Relaxed structures from a DFT study of an ordered monolayer of the thiol C12H26S (R-SH → RS* + ½ H2, R = dodecyl) on bare WC(0001), ending in W

They can include metastable forms, forms that only their symmetry keeps from distorting, and reference structures, such as a clean host or a free molecule. Many lattices were held, and may come from another functional. Learned potentials proposed many of the starting structures, and made any amorphous part.

A slab (39 C, 50 H, 2 S and 20 W atoms), relaxed in rev-vdW-DF2 with the first 15 atoms held:
111
Lattice="-5.0353 -5.8142 0 2.5176 -4.3607 0 0 0 42" pbc="T T F"
W -2.518 -7.268 1
W 0 -5.814 1
W -2.518 -4.361 1
W 0 -2.907 1
W 0 0 1
C -0.839 -7.268 2.416
C -3.357 -5.814 2.416
C -0.839 -4.361 2.416
C 1.678 -2.907 2.416
C -0.839 -1.454 2.416
W -2.518 -7.268 3.833
W 0 -5.814 3.833
W -2.518 -4.361 3.833
W 0 -2.907 3.833
W 0 0 3.833
C -3.355 -8.718 5.257
C -0.836 -7.269 5.259
C -3.354 -5.815 5.263
C -0.844 -4.359 5.259
C -0.84 -1.452 5.252
W -2.517 -10.173 6.678
W -2.517 -7.265 6.686
W -0.004 -5.818 6.68
W -2.517 -4.36 6.698
W 0 -2.907 6.673
C -0.831 -7.267 8.144
C -3.352 -5.823 8.144
C -0.841 -4.355 8.123
C 1.677 -2.907 8.118
C -0.853 -1.451 8.082
W -2.525 -7.3 9.504
W 0.021 -5.787 9.488
W -0.003 -2.864 9.473
W 0.006 -0.04 9.487
W -2.546 -4.356 9.584
S -0.706 -4.315 11.229
S -1.853 -8.791 11.334
C -0.613 -4.167 13.068
H -0.599 -2.016 13.122
C -1.75 -8.978 13.207
H 0.461 -4.286 13.285
H -2.205 -2.725 13.267
H -4.768 -5.576 13.419
H -1.148 -5.034 13.487
H -3.204 -4.718 13.466
H -3.471 -7.747 13.613
H -1.95 -6.868 13.559
C -1.156 -2.851 13.589
C -2.411 -7.806 13.918
C -1.045 -2.824 15.113
C -2.299 -7.895 15.446
H 1.368 -5.043 15.427
H 0.018 -2.911 15.406
H -0.196 -5.859 15.474
H -1.535 -3.729 15.523
H -1.235 -7.982 15.734
H -2.777 -8.83 15.797
C 0.86 -5.961 15.782
H -2.436 -5.77 15.846
H -3.987 -6.606 15.879
C -2.927 -6.705 16.179
C 0.938 -6.043 17.303
H -2.071 -2.617 17.638
H -0.523 -1.776 17.617
C -2.836 -6.809 17.704
H -0.754 -4.755 17.689
H 0.799 -3.922 17.703
H -3.326 -7.746 18.035
H -1.776 -6.91 18.005
C 0.298 -4.859 18.016
H -4.519 -5.514 18.128
H -2.962 -4.69 18.138
C -3.466 -5.628 18.445
C 0.349 -4.985 19.535
H -0.15 -5.927 19.838
H 1.401 -5.09 19.862
H -1.346 -3.703 19.929
C -3.408 -5.758 19.969
H 0.209 -2.873 19.973
H -3.907 -6.699 20.273
H -2.356 -5.866 20.292
C -0.298 -3.814 20.265
H -2.583 -8.834 20.386
H -1.028 -8.006 20.428
C -1.533 -8.949 20.715
C -0.261 -3.964 21.783
H -0.765 -4.908 22.068
H 0.788 -4.077 22.116
C -4.01 -4.742 22.237
H -1.956 -2.682 22.186
H -0.4 -1.857 22.244
H -4.514 -5.686 22.521
C -0.909 -2.8 22.525
H -2.961 -4.859 22.566
H -3.185 -7.822 22.665
H -1.629 -6.996 22.722
C -2.136 -7.943 22.996
C -0.879 -2.959 24.044
H -1.387 -3.902 24.319
H 0.167 -3.077 24.378
C -2.099 -8.116 24.515
H -0.064 -6.031 24.478
H 1.5 -5.202 24.536
H -2.606 -9.06 24.785
H -1.052 -8.238 24.844
C -1.529 -1.788 24.777
H -3.803 -6.838 24.989
H -2.239 -6.004 25.049
C -2.746 -6.957 25.272
H -1.5 -1.917 25.87
H -2.703 -7.11 26.362

A slab (39 C, 50 H, 2 S and 20 W atoms), relaxed in rev-vdW-DF2 with the first 15 atoms held:
111
Lattice="-5.0353 -5.8142 0 2.5176 -4.3607 0 0 0 42" pbc="T T F"
W -2.518 -7.268 1
W 0 -5.814 1
W -2.518 -4.361 1
W 0 -2.907 1
W 0 0 1
C -0.839 -7.268 2.416
C -3.357 -5.814 2.416
C -0.839 -4.361 2.416
C 1.678 -2.907 2.416
C -0.839 -1.454 2.416
W -2.518 -7.268 3.833
W 0 -5.814 3.833
W -2.518 -4.361 3.833
W 0 -2.907 3.833
W 0 0 3.833
C -0.839 -7.267 5.255
C -3.359 -5.813 5.258
C -0.837 -4.356 5.261
C 1.679 -2.909 5.261
C -0.841 -1.457 5.26
W -2.519 -7.267 6.677
W 0.005 -5.812 6.684
W -2.517 -4.361 6.678
W 2.515 -4.36 6.682
W -0.004 -2.908 6.694
C -0.822 -7.255 8.091
C -3.357 -5.815 8.119
C -0.836 -4.35 8.139
C 1.682 -2.916 8.126
C -0.85 -1.46 8.14
W -2.486 -7.309 9.479
W -5.015 -5.832 9.495
W -0.017 -5.821 9.503
W -2.569 -4.326 9.491
W 0.016 -2.894 9.552
S -4.024 -7.097 11.344
S -0.97 -4.41 11.256
H -3.608 -5.383 12.945
H -1.04 -2.649 12.883
C -0.958 -3.74 13.007
H -1.527 -6.75 13.102
C -3.668 -6.477 13.075
H 1.174 -3.818 13.2
H -1.882 -4.126 13.469
H -2.438 -8.148 13.684
C -2.406 -7.044 13.707
H 0.47 -0.899 13.669
H 0.339 -5.278 13.754
C 0.285 -4.173 13.753
C -2.274 -6.562 15.158
H -2.256 -5.456 15.175
C 0.293 -3.658 15.194
H 0.283 -2.552 15.19
H -0.128 -6.784 15.389
H -2.611 -9.663 15.513
H -3.186 -6.849 15.717
H -0.643 -3.965 15.697
H -1.06 -8.191 15.914
C -1.053 -7.085 15.916
H 1.487 -5.259 16.017
C 1.485 -4.152 16.011
H -3.546 -8.346 17.441
C -1.015 -6.579 17.361
H -1.001 -5.473 17.355
C 1.484 -3.639 17.448
H -1.404 -2.449 17.692
H -3.943 -5.321 17.777
H -1.958 -6.861 17.867
H 0.538 -3.93 17.943
H -2.368 -3.834 18.213
C -2.353 -2.728 18.188
C -2.373 -9.96 18.277
H 0.127 -0.891 18.298
C 0.161 -6.55 19.62
H 0.181 -5.444 19.592
C -2.373 -9.427 19.708
H -2.353 -8.32 19.684
H -0.238 -2.419 19.999
H -0.796 -6.818 20.109
H -2.769 -5.304 20.066
H 1.71 -3.884 20.2
H -1.215 -3.796 20.516
C -1.197 -2.69 20.481
H -3.747 -6.679 20.586
C -3.725 -5.573 20.555
H -1.207 -8.279 21.944
H 1.31 -5.393 21.868
C -1.224 -2.139 21.907
C -3.744 -5.025 21.981
H 0.89 -2.36 22.309
H 0.331 -6.767 22.383
H -1.628 -5.253 22.373
H -2.187 -9.652 22.461
H -0.087 -3.733 22.832
C -0.072 -2.627 22.784
H -2.608 -6.625 22.895
C -2.59 -5.519 22.852
H -0.111 -0.953 24.143
H -2.628 -3.848 24.212
C -0.111 -2.056 24.203
C -2.624 -4.951 24.271
H -3.016 -8.087 24.613
H -0.492 -5.178 24.659
H -1.068 -2.331 24.682
H -3.578 -5.231 24.754
C -1.455 -5.415 25.138
C 1.052 -2.521 25.077
H 1.028 -3.612 25.227
H -1.485 -6.505 25.297
H -1.466 -4.933 26.128
H 1.026 -2.048 26.072

A slab (39 C, 50 H, 2 S and 20 W atoms), relaxed in rev-vdW-DF2 with the first 15 atoms held:
111
Lattice="-5.0353 -5.8142 0 2.5176 -4.3607 0 0 0 42" pbc="T T F"
W -2.518 -7.268 1
W 0 -5.814 1
W -2.518 -4.361 1
W 0 -2.907 1
W 0 0 1
C -0.839 -7.268 2.416
C -3.357 -5.814 2.416
C -0.839 -4.361 2.416
C 1.678 -2.907 2.416
C -0.839 -1.454 2.416
W -2.518 -7.268 3.833
W 0 -5.814 3.833
W -2.518 -4.361 3.833
W 0 -2.907 3.833
W 0 0 3.833
C -0.838 -7.265 5.256
C -3.358 -5.814 5.253
C -0.836 -4.361 5.262
C 1.675 -2.906 5.259
C -0.835 -1.454 5.259
W -2.517 -7.269 6.675
W 0.001 -5.811 6.684
W -2.518 -4.36 6.676
W 0.002 -2.905 6.698
W -0.004 -0.005 6.683
C -3.355 -8.717 8.127
C -0.844 -7.267 8.117
C -3.375 -5.823 8.086
C -0.833 -4.364 8.133
C -0.828 -1.45 8.146
W -2.497 -10.149 9.501
W -2.525 -7.226 9.489
W -0.012 -5.841 9.492
W -2.509 -4.404 9.475
W -0.01 -2.909 9.579
S -3.223 -8.672 11.277
S -1.837 -2.955 11.274
H -2.074 -5.31 13.085
C -2.045 -3.159 13.084
C -3.427 -8.495 13.161
H -0.613 -7.408 13.244
H -0.472 -4.617 13.32
H 0.53 -2.573 13.341
H -2.932 -7.538 13.392
H 1.768 -4.792 13.548
C -1.534 -4.492 13.598
H -1.54 -2.31 13.574
H -4.258 -5.376 13.685
C 2.216 -3.851 13.917
C -1.705 -4.56 15.115
H -1.586 -6.707 15.358
H -2.779 -4.493 15.37
C 2.002 -3.717 15.432
H -0.035 -5.875 15.473
H -1.242 -3.662 15.569
H 0.92 -3.626 15.639
H -2.59 -8.576 15.775
C -1.099 -5.798 15.761
H -0.401 -1.456 15.989
H -3.892 -6.42 16.075
C 0.062 -0.493 16.283
C -1.205 -5.787 17.283
H -0.929 -7.915 17.55
H -2.27 -5.765 17.581
H -1.96 -2.616 17.642
H -0.774 -4.844 17.669
C -0.158 -0.245 17.779
C -0.506 -6.971 17.944
H -2.244 -9.434 18.043
H 1.275 -4.507 17.973
H -3.525 -7.217 18.543
H -0.011 -2.29 18.506
C 0.425 -1.296 18.725
C -0.604 -6.961 19.467
H -1.668 -7.015 19.762
H -0.244 -5.987 19.848
H -2.702 -4.704 19.772
H -1.281 -3.666 19.869
C -2.35 -3.728 20.152
C 0.185 -0.936 20.195
H -4.465 -5.73 20.384
H 1.613 -5.237 20.383
H -3.126 -7.757 21.03
H 0.447 -2.925 21.026
C 0.817 -1.897 21.201
C -2.477 -3.689 21.674
H -1.027 -8.158 21.951
H -2.178 -2.687 22.035
H -1.981 -5.759 22.086
H -0.596 -4.665 22.122
C -1.662 -4.751 22.411
C 0.555 -1.498 22.654
H -4.15 -6.268 22.81
H -0.535 -1.497 22.845
H -2.694 -8.207 23.481
H 0.932 -3.453 23.51
C 1.25 -2.405 23.67
C -1.784 -4.639 23.932
H -2.848 -4.743 24.218
H -1.488 -3.622 24.244
H -1.241 -6.697 24.412
H 0.123 -5.56 24.448
C -0.949 -5.671 24.686
C 0.989 -2.009 25.124
H -3.755 -6.767 25.271
H -0.097 -2.052 25.325
H -1.06 -5.569 25.777
H -2.212 -8.643 25.975
H 1.443 -3.949 26.014
C -3.303 -8.706 26.125
H -3.513 -8.408 27.164

A slab (21 C, 25 H, 1 S and 12 W atoms), relaxed in rev-vdW-DF2 with the first 9 atoms held:
59
Lattice="-2.5176 -4.3607 0 2.5176 -4.3607 0 0 0 42" pbc="T T F"
W 0 -5.814 1
W 0 -2.907 1
W 0 0 1
C -0.839 -4.361 2.416
C 1.678 -2.907 2.416
C -0.839 -1.454 2.416
W 0 -5.814 3.833
W 0 -2.907 3.833
W 0 0 3.833
C 1.678 -5.813 5.263
C -0.838 -4.361 5.258
C 1.677 -2.908 5.258
W 0 -8.72 6.683
W -0.002 -5.814 6.682
W 0 -2.908 6.68
C 1.679 -5.811 8.138
C -0.83 -4.356 8.119
C 1.671 -2.905 8.119
W -0.025 -5.813 9.498
W -2.508 -4.344 9.488
W 0.013 -2.929 9.501
S 1.653 -5.804 11.244
H -1.51 -4.18 12.814
H 0.989 -4.295 12.943
C 1.634 -5.187 13.008
C -2.015 -4.855 13.531
H 1.129 -5.965 13.603
H -1.402 -5.776 13.575
H -0.193 -7.64 14.84
H -0.175 -3.213 14.834
C -2.101 -4.202 14.915
C -0.745 -3.86 15.53
H -0.145 -4.785 15.64
H -0.137 -0.506 15.607
H 1.052 -6.6 16.768
H 1.06 -2.184 16.838
C -0.868 -3.166 16.885
C 0.473 -2.82 17.528
H -1.45 -3.808 17.575
H 1.067 -3.746 17.66
H -0.265 -1.186 18.739
H -0.259 -5.492 18.855
C 0.328 -2.113 18.874
C -0.858 -6.128 19.536
H -0.266 -2.748 19.559
H -0.267 -7.056 19.675
H -1.608 -4.494 20.738
C -1.022 -5.424 20.881
H 0.908 -4.441 20.899
C 0.301 -5.086 21.565
H 0.888 -1.698 21.554
H 0.891 -6.014 21.701
H -0.456 -3.466 22.778
C 0.127 -4.396 22.918
H -0.44 -7.781 22.97
H -0.485 -5.039 23.577
C 1.453 -4.074 23.602
H 2.031 -4.993 23.795
H 1.302 -3.566 24.567

A slab (21 C, 25 H, 1 S and 12 W atoms), relaxed in rev-vdW-DF2 with the first 9 atoms held:
59
Lattice="-2.5176 -4.3607 0 2.5176 -4.3607 0 0 0 42" pbc="T T F"
W 0 -5.814 1
W 0 -2.907 1
W 0 0 1
C -0.839 -4.361 2.416
C 1.678 -2.907 2.416
C -0.839 -1.454 2.416
W 0 -5.814 3.833
W 0 -2.907 3.833
W 0 0 3.833
C 1.678 -5.813 5.267
C -0.84 -4.359 5.267
C 1.679 -2.907 5.272
W 0.001 -5.813 6.686
W 2.517 -4.359 6.686
W -0.001 -2.907 6.686
C -0.846 -4.368 8.122
C -0.828 -1.452 8.121
C 1.678 -2.909 8.159
W 0.036 -5.783 9.5
W -2.508 -4.376 9.502
W -0.046 -2.922 9.503
S -0.971 -7.034 11.305
H 0.145 -0.57 11.871
C 2.261 -4.054 12.421
H 0.336 -4.941 12.683
H -1.937 -3.555 12.935
C 1.109 -4.466 13.317
H 0.64 -3.559 13.744
H -0.531 -1.944 14.063
C 1.483 -5.405 14.463
H -0.448 -6.361 14.572
H -0.305 -0.554 15.136
C 0.232 -5.807 15.246
H -0.32 -4.888 15.528
H -1.475 -3.191 16.248
C 0.485 -6.631 16.506
H 1.067 -3.234 16.528
C -0.816 -7.003 17.216
H 1.139 -6.065 17.196
H -1.39 -6.078 17.426
H 2.468 -4.341 18.32
H -0.044 -4.377 18.515
C 1.895 -3.414 18.519
H 0.003 -7.179 19.212
C 0.575 -3.768 19.203
H -0.002 -2.838 19.379
H 1.328 -5.439 20.355
H -1.185 -5.483 20.536
C 0.75 -4.509 20.527
C -0.572 -4.854 21.21
H 1.367 -3.896 21.21
H -1.156 -3.925 21.364
H 0.18 -6.497 22.396
C -0.398 -5.566 22.552
H 0.163 -2.171 22.598
H 0.22 -4.937 23.219
C 0.793 -1.529 23.235
H 0.221 -0.609 23.441
H 0.944 -2.051 24.193

A slab (21 C, 25 H, 1 S and 12 W atoms), relaxed in rev-vdW-DF2 with the first 9 atoms held:
59
Lattice="-2.5176 -4.3607 0 2.5176 -4.3607 0 0 0 42" pbc="T T F"
W 0 -5.814 1
W 0 -2.907 1
W 0 0 1
C -0.839 -4.361 2.416
C 1.678 -2.907 2.416
C -0.839 -1.454 2.416
W 0 -5.814 3.833
W 0 -2.907 3.833
W 0 0 3.833
C 1.678 -5.813 5.264
C -0.838 -4.361 5.264
C 1.678 -2.907 5.265
W -0.002 -5.817 6.684
W -2.514 -4.359 6.686
W 0 -2.904 6.686
C 1.668 -5.808 8.119
C -0.831 -4.371 8.117
C 1.676 -2.908 8.144
W 0.01 -5.799 9.512
W -0.023 -2.917 9.498
W -0.002 -0.024 9.501
S 1.007 -4.064 11.401
H -0.004 -6.444 11.564
C 0.278 -5.584 12.242
H -1.825 -5.445 12.63
H 1.16 -5.985 12.77
C -0.883 -5.284 13.182
H -0.877 -4.218 13.48
H -0.514 -7.197 14.133
C -0.82 -6.174 14.432
H -0.367 -2.415 14.555
H -0.025 -5.798 15.103
C 0.381 -1.911 15.196
H -0.022 -0.897 15.394
H 1.032 -3.639 16.319
H -1.457 -3.568 16.506
C 0.512 -2.679 16.511
C -0.825 -2.969 17.19
H 1.167 -2.116 17.203
H 1.145 -6.38 17.352
H -0.106 -4.637 18.365
C -0.68 -3.703 18.523
H -0.103 -0.302 18.5
C -2.015 -4.039 19.186
H -0.07 -3.09 19.214
H -0.077 -7.467 19.335
H -1.279 -5.689 20.377
H 1.24 -5.726 20.529
C -1.859 -4.756 20.526
C 1.847 -5.089 21.202
H -1.249 -4.131 21.206
H 1.263 -4.158 21.339
H 0.067 -2.361 22.41
H 0.05 -6.745 22.594
C -0.508 -1.426 22.552
C 0.678 -6.099 23.23
H 0.107 -0.792 23.217
H 0.107 -5.176 23.425
H 0.821 -6.614 24.193

A slab (45 C, 50 H, 2 S and 28 W atoms), relaxed in rev-vdW-DF2 with the first 21 atoms held:
125
Lattice="-7.5529 -7.2678 0 2.5176 -4.3607 0 0 0 42" pbc="T T F"
W -5.035 -8.721 1
W -2.518 -7.268 1
W -5.035 -5.814 1
W 0 -5.814 1
W -2.518 -4.361 1
W 0 -2.907 1
W 0 0 1
C -3.357 -8.721 2.416
C -5.874 -7.268 2.416
C -0.839 -7.268 2.416
C -3.357 -5.814 2.416
C -0.839 -4.361 2.416
C 1.678 -2.907 2.416
C -0.839 -1.454 2.416
W -5.035 -8.721 3.833
W -2.518 -7.268 3.833
W -5.035 -5.814 3.833
W 0 -5.814 3.833
W -2.518 -4.361 3.833
W 0 -2.907 3.833
W 0 0 3.833
C -3.357 -8.72 5.261
C -5.873 -7.268 5.261
C -0.839 -7.269 5.26
C -3.359 -5.815 5.265
C -0.84 -4.36 5.26
C 1.679 -2.907 5.265
C -0.839 -1.455 5.26
W -5.035 -8.721 6.687
W -2.518 -7.269 6.687
W -5.037 -5.814 6.688
W -0.002 -5.815 6.68
W -2.518 -4.36 6.683
W 0.001 -2.908 6.686
W 0.001 -0.002 6.684
C -3.368 -8.709 8.128
C -5.875 -7.274 8.121
C -0.843 -7.269 8.123
C -3.357 -5.813 8.143
C -0.841 -4.37 8.115
C 1.678 -2.91 8.145
C -0.846 -1.444 8.117
W -5.029 -8.698 9.51
W -2.511 -7.277 9.51
W -5.055 -5.81 9.487
W 0.017 -5.826 9.468
W -2.484 -4.315 9.511
W -0.046 -2.916 9.492
W 0.01 -0.024 9.506
S -3.358 -5.803 11.232
S 1.702 -2.971 11.273
H -0.954 -2.35 12.447
H -3.12 -9.243 12.614
H 0.478 -4.441 12.673
C 0.85 -3.427 12.893
C -3.836 -5.983 13.026
H -4.199 -7.022 13.059
C -0.269 -2.494 13.306
C -4.916 -5 13.447
H -1.957 -8.362 13.624
H -2.906 -5.898 13.611
H 1.658 -3.485 13.641
H 0.137 -1.496 13.561
H -0.365 -6.361 14.15
H -1.454 -4.068 14.179
H -4.952 -8.756 14.329
H -6.071 -6.508 14.462
C -1.044 -3.087 14.488
C -5.651 -5.509 14.692
C -2.187 -2.205 14.988
C -4.26 -8.955 15.171
H 0.73 -5.581 15.303
H -0.353 -3.297 15.328
H -3.845 -7.972 15.463
H -4.934 -5.669 15.521
H -3.366 -3.815 15.825
H -2.277 -6.094 15.905
H -5.451 -10.538 16.041
H 0.675 -1.185 16.018
C -2.949 -2.842 16.151
C -5.041 -9.553 16.341
C -1.557 -6.336 16.712
C -6.178 -8.669 16.85
H -1.144 -5.363 17.045
H -2.237 -3.08 16.964
H -4.344 -9.766 17.176
H -5.772 -7.69 17.165
H -2.709 -7.971 17.539
H -4.151 -5.9 17.645
H 1.283 -5.292 17.736
H 0.199 -3.013 17.688
C -2.299 -6.998 17.873
C 0.608 -2.034 18.01
C -3.428 -6.145 18.449
C -0.526 -1.167 18.554
H -1.577 -7.239 18.677
H -6.238 -9.533 18.831
H -3.02 -5.173 18.789
H -0.116 -0.194 18.886
H -4.579 -7.787 19.26
H -3.505 -10.084 19.387
H -1.69 -2.797 19.371
H -0.606 -5.076 19.469
C -4.168 -6.819 19.604
C -1.28 -1.825 19.709
C -5.296 -5.97 20.188
C 0.108 -5.328 20.277
H -3.447 -7.068 20.406
H -4.888 -4.999 20.53
H -0.566 -2.068 20.52
H 0.522 -4.362 20.625
H -6.432 -7.617 21.002
H -5.381 -9.901 21.142
H -1.064 -6.96 21.076
H -2.491 -4.858 21.223
C -6.029 -6.647 21.346
C -0.643 -5.999 21.427
C -4.641 -10.154 21.92
C -1.757 -5.126 22.001
H -5.302 -6.886 22.144
H 0.075 -6.259 22.227
H -4.253 -9.204 22.324
H -1.351 -4.185 22.407
H -5.172 -10.673 22.734
H -2.3 -5.634 22.814

A slab (45 C, 50 H, 2 S and 28 W atoms), relaxed in rev-vdW-DF2 with the first 21 atoms held:
125
Lattice="-5.0353 5.8142 0 -2.5176 -7.2678 0 0 0 42" pbc="T T F"
W -2.518 -4.361 1
W -5.035 -2.907 1
W -2.518 -1.454 1
W -5.035 0 1
W 0 0 1
W -2.518 1.454 1
W -5.035 2.907 1
C -3.357 -5.814 2.416
C -3.357 -2.907 2.416
C -5.875 -1.454 2.416
C -0.839 -1.454 2.416
C -3.357 0 2.416
C -5.875 1.454 2.416
C -3.357 2.907 2.416
W -2.518 -4.361 3.833
W -5.035 -2.907 3.833
W -2.518 -1.454 3.833
W -5.035 0 3.833
W 0 0 3.833
W -2.518 1.454 3.833
W -5.035 2.907 3.833
C -3.357 -5.815 5.263
C -3.359 -2.906 5.263
C -5.871 -1.458 5.264
C -0.84 -1.453 5.258
C -3.356 0.002 5.259
C -5.875 1.453 5.259
C -3.355 2.91 5.263
W -2.518 -4.359 6.683
W -5.036 -2.907 6.698
W -2.522 -1.455 6.682
W -5.031 -0.001 6.683
W -0.003 0.002 6.681
W -2.516 1.455 6.687
W -5.031 2.907 6.679
C -3.357 -5.815 8.137
C -3.358 -2.905 8.143
C -5.873 -1.454 8.136
C -0.841 -1.46 8.095
C -3.351 0.004 8.108
C -5.873 1.448 8.1
C -3.358 2.913 8.146
W -2.496 -4.321 9.496
W -2.473 -1.419 9.48
W -5.027 0.026 9.498
W -0.037 -0.031 9.485
W -2.548 1.437 9.51
W -5.077 2.889 9.47
W -5.024 -2.935 9.567
S -5.99 -1.35 11.251
S -3.982 -4.531 11.371
H -3.307 -1.695 12.352
H -5.584 1.253 12.495
H -2.036 -2.836 12.8
H -2.267 -6.291 13.049
C -4.033 -3.624 13.015
C -6.228 -0.721 13.014
H -4.284 0.207 13.042
C -3.041 -2.477 13.093
H -5.077 -3.317 13.17
C -5.334 0.48 13.246
H -6.022 -1.562 13.695
H -3.787 -4.41 13.751
H -2.191 0.059 13.937
H -4.702 3.011 14.116
H -0.969 -1.109 14.44
C -2.995 -1.877 14.505
H -3.456 1.872 14.624
C -1.985 -0.74 14.677
C -5.453 1.058 14.655
H -4 -1.511 14.786
H -6.489 1.395 14.843
C -4.48 2.218 14.858
H -2.759 -2.677 15.234
H -5.248 0.272 15.409
H -3.722 -5.48 15.62
H -6.233 -2.526 15.758
H -2.503 -6.656 16.113
C -2.009 -0.165 16.095
H -5.006 -3.698 16.242
H -3.029 0.197 16.326
C -1.009 0.965 16.337
C -4.51 2.797 16.269
H -5.53 3.156 16.502
C -3.507 3.928 16.481
H -1.815 -0.978 16.822
H -4.305 1.988 16.998
H -2.78 -3.791 17.301
H -5.256 -0.826 17.399
C -3.576 -5.75 17.762
H -6.594 0.853 17.803
C -6.047 -2.775 17.9
H -4.028 -1.993 17.887
C -2.586 -4.614 18.018
H -2.085 1.868 17.982
C -5.05 -1.64 18.122
H -4.551 4.846 18.137
H -0.865 0.697 18.479
H -3.322 3.677 18.619
H -1.861 -2.105 18.989
H -4.313 0.881 19.043
C -2.652 -4.066 19.443
C -5.083 -1.075 19.541
H -3.071 -0.273 19.526
H -5.675 2.549 19.508
H -3.681 -3.721 19.655
C -1.672 -2.925 19.71
H -6.108 -0.727 19.771
C -4.095 0.069 19.765
H -2.462 -4.886 20.163
H -4.876 -1.887 20.265
H -0.965 -0.397 20.67
H -3.375 2.615 20.667
C -1.76 -2.373 21.134
C -4.128 0.636 21.185
H -2.118 1.497 21.23
H -2.796 -2.044 21.327
H -4.782 4.275 21.27
C -0.793 -1.217 21.387
H -5.158 0.958 21.42
C -3.163 1.805 21.385
H -1.568 -3.188 21.856
H -3.893 -0.167 21.906
H -0.906 -0.803 22.402
H -3.239 2.229 22.399

A slab (45 C, 50 H, 2 S and 28 W atoms), relaxed in rev-vdW-DF2 with the first 21 atoms held:
125
Lattice="-7.5529 -7.2678 0 2.5176 -4.3607 0 0 0 42" pbc="T T F"
W -5.035 -8.721 1
W -2.518 -7.268 1
W -5.035 -5.814 1
W 0 -5.814 1
W -2.518 -4.361 1
W 0 -2.907 1
W 0 0 1
C -3.357 -8.721 2.416
C -5.874 -7.268 2.416
C -0.839 -7.268 2.416
C -3.357 -5.814 2.416
C -0.839 -4.361 2.416
C 1.678 -2.907 2.416
C -0.839 -1.454 2.416
W -5.035 -8.721 3.833
W -2.518 -7.268 3.833
W -5.035 -5.814 3.833
W 0 -5.814 3.833
W -2.518 -4.361 3.833
W 0 -2.907 3.833
W 0 0 3.833
C -3.36 -8.721 5.263
C -5.873 -7.271 5.264
C -0.84 -7.267 5.264
C -3.359 -5.815 5.261
C -0.84 -4.358 5.26
C 1.679 -2.907 5.267
C -0.84 -1.453 5.262
W -5.035 -8.725 6.69
W -7.549 -7.268 6.687
W -2.523 -7.267 6.684
W -5.036 -5.814 6.684
W -0.002 -5.809 6.681
W -2.52 -4.359 6.684
W -0.001 -2.905 6.686
C -3.355 -8.721 8.13
C -5.86 -7.27 8.128
C -0.841 -7.267 8.143
C -3.358 -5.814 8.124
C -0.841 -4.359 8.118
C -0.845 -1.447 8.114
C 1.681 -2.913 8.155
W -5.013 -8.702 9.518
W -7.518 -7.301 9.508
W -2.56 -7.264 9.506
W -5.033 -5.825 9.474
W 0.007 -5.787 9.489
W -2.515 -4.364 9.497
W -0.042 -2.889 9.501
S -0.84 -7.232 11.231
S 1.549 -3.158 11.3
H -4.637 -8.272 11.81
H -5.682 -5.772 12.334
C -5.063 -9.142 12.371
H -1.063 -3.815 12.551
H -5.849 -8.749 13.036
C -3.975 -9.933 13.07
C -2.991 -3.036 13.057
H -1.034 -2.121 13.054
C -1.493 -3.102 13.281
H -4.368 -10.928 13.354
H -3.493 -3.969 13.351
H -0.961 -6.536 13.546
H -3 -8.262 14.066
H 0.771 -4.385 14.103
H -4.007 -5.928 14.161
C -3.389 -9.266 14.313
C -1.139 -3.563 14.695
H 0.874 -2.759 14.792
C -4.806 -5.778 14.917
H -1.637 -4.532 14.889
C 0.365 -3.736 14.904
H -4.19 -9.104 15.061
H -5.217 -6.788 15.109
H -1.543 -2.857 15.448
H 0.096 -0.809 15.69
H -2.317 -6.292 16.009
H -3.784 -4.221 16.025
C -4.196 -5.233 16.204
C 0.7 -4.336 16.266
H -4.834 -10.838 16.439
H 0.179 -5.308 16.366
C 2.194 -4.543 16.503
C -3.103 -6.136 16.775
H -3.524 -7.14 16.975
H -4.994 -5.1 16.962
H 0.288 -3.692 17.068
H -5.639 -8.907 17.339
H -2.032 -4.589 17.84
H -0.608 -6.685 17.889
H -0.547 -1.808 17.904
C -0.03 -0.83 17.852
C -2.468 -5.586 18.049
C -6.097 -8.294 18.141
H -5.585 -7.312 18.103
C -1.394 -6.493 18.646
H 2.04 -4.576 18.657
H -3.259 -5.412 18.805
H -1.834 -7.482 18.876
H -3.877 -9.744 19.046
C -5.839 -8.947 19.497
H 1.209 -2.665 19.528
H -0.301 -4.932 19.665
C -4.359 -9.124 19.828
H -3.855 -8.138 19.785
H -1.434 -2.691 19.803
C -0.756 -5.913 19.906
H -6.319 -8.34 20.289
C -2.221 -2.456 20.544
H -1.549 -5.699 20.649
H -4.637 -6.169 20.767
H -2.683 -3.427 20.808
H -4.612 -10.741 21.238
C -4.113 -9.754 21.198
C -5.147 -5.551 21.526
H 1.427 -5.253 21.512
H -4.643 -4.57 21.547
H 0.247 -3.038 21.768
C -1.579 -1.846 21.789
H -4.604 -9.137 21.974
H -4.993 -6.029 22.506
H 0.145 -5.938 22.51
C -0.567 -2.77 22.461
H -1.046 -3.708 22.784
H -0.111 -2.303 23.348
